## low-density amorphous InGaZnO4 (5.24 g/cm³), Zn atom (bonded to 3 O; to 4 O without the defect; 2.48 Å from the defect) at an O vacancy (charge 0; the missing O was bonded to 1 Ga and 3 Zn; nearest metals Ga at 1.6 Å, Zn at 1.7 Å, Zn at 2.5 Å, Zn at 2.6 Å and Zn at 3.7 Å)
DFT (r2SCAN) results
remark: not checked against measurements; a learned potential made the glass; with the core hole its sign may differ
Zn 1s XPS binding energy shift (initial-state approximation) referenced to the mean of all Zn sites in the defect-free film: 0.58 eV
Zn 1s binding energy shift in the initial-state approximation, relative to the same atom without the defect: 0.83 eV

## CH4/m-HfO2(-111), hydroxylated (terminal OH: 2.3 nm⁻², bridging OH: 2.3 nm⁻², H2O: 2.3 nm⁻²), molecularly adsorbed at 0.76 per nm²
ωB97M-V//r²SCAN+rVV10 results
remark: not checked against measurements
adsorption energy (negative if bound): -0.25 eV

## reaction NH* → H* + N* on Si-terminated ZrSi2(021) (axes c < a < b)
r²SCAN+rVV10//rev-vdW-DF2 results
remark: the same calculation in rev-vdW-DF2 missed its lab check
Ea from the adsorbed reactant: 1.53 eV

## RuO4 adsorbed on fluorinated monoclinic ZrO2(-111), with 18.0 F per nm², coverage 0.75 per nm², intact
rev-vdW-DF2//r²SCAN+rVV10 results
remark: not checked against measurements; the surface is metastable, as it has a lower form
adsorption energy (negative if bound): -0.42 eV